Computed values

In2Ga2AlN5(100) surface in C2, No. 5, 11.1 Å film / HSE / theoretical band gap 1.4 eV
Au5Sn in R32, No. 155, substitutional Lu on the Au site (next to 10 Au and 2 Sn), 1 in 20 / r²SCAN / lattice constant a 5.206 Å / lattice constant c 14.39 Å / mean distance from the doped site to its 12 nearest neighbours 3.001 Å / change in volume per atom 1.836 %